DFT results

| Crystal | Symmetry | System | Method | Remark | Energy in BEEF-vdW above the mixture of its competing phases [meV per atom] |
|---|---|---|---|---|---|
| Pb2BiTe4 | R-3m | compare: mixture | BEEF-vdW against the same mixture | - | 70 |
| As7 Tc3 | Im-3m | compare: mixture | BEEF-vdW against the same mixture | - | -5 |
| caesium tetrachloropalladate(II) | I4/mmm | compare: mixture | BEEF-vdW against the same mixture | relaxed again to a volume 12% larger than its try's | -70 |
| Au1 Mo6 S8 | R-3 | compare: mixture | BEEF-vdW against the same mixture | - | 71 |
| antifluorite diberyllium boride | Fm-3m | compare: mixture | BEEF-vdW against the same mixture | - | 94 |
| Hf10 N12 Sc1 | R3m | compare: mixture | BEEF-vdW against the same mixture | - | 73 |
| Ir1 Pt1 Si1 | Pnma | compare: mixture | BEEF-vdW against the same mixture | - | -59 |
| PtGe2 | Pnnm | compare: mixture | BEEF-vdW against the same mixture | - | 19 |
| Al6 Ba1 Sr1 | Pmm2 | compare: mixture | BEEF-vdW against the same mixture | - | 28 |
| As4 K1 Th3 | R-3m | compare: mixture | BEEF-vdW against the same mixture | - | -1 |